DFT results

Formula  Method  Near-Fermi-level density of states (DOS, window half-width ≈ 0.2 eV) [states/eV per atom]  ⟨vF⟩ [10⁵ m/s]  C11 [GPa]  C12 [GPa]  C44 [GPa]
bcc gold  LAK  0.272  14.84  94.97  101.5  34.70